DFT results

WO3 in non-crystalline form, reaction W-O + H2 → W-H + H-O of one molecule with one W-O bond, at one 1.69 Å bond picked as typical, with the attacked W bonded to 5 O, and the leaving O to 1 W, in the product by r2SCAN+rVV10 (remark: a learned potential made the glass; its cells are open ones, with large voids; reducing the cations instead may be far more favourable; the attacked bond doesn't fully break) -> W(attacked)–O(leaving) distance 1.86 Å, W–H distance (attacked atom to the molecule's attacking atom) 1.73 Å, internuclear distance r between the attacking and transferred H atoms of the molecule 2.33 Å, r(leaving O···transferred H) 0.97 Å